crystal  system  theory  remark  energy change from the stoichiometric interface (relative to O2 and N2 at 0 K, uncorrected) [eV per O replaced]
ferroelectric orthorhombic (Pca2_1) Hf₀.₅Zr₀.₅O₂(001) sandwiched between RuAl(110) electrodes under short-circuit conditions  8 cation planes thick, ordered alloy, CsCl-type RuAl strained to fit the film, abrupt single-domain model, polarization counted from cubic fluorite, with 1/2 O removed and 1/2 N added for each outermost cation at its top interface, polarized toward the top interface  PBEsol on r2SCAN+rVV10 geometries  not checked against measurements; includes any change in the interface's reconstruction  2.25
(001)-oriented polar orthorhombic ZrO₂ (space group Pca2_1) between short-circuited titanium-terminated TiN(111) electrodes  8 cation planes thick, rock-salt TiN strained to fit the film, abrupt single-domain model, polarization counted from cubic fluorite, with 1/2 O removed and 1/2 N added for each outermost cation at its top interface, polarized away from the top interface  PBEsol with a finer k-mesh on r2SCAN+rVV10 geometries  not checked against measurements; includes any change in the interface's reconstruction  1.97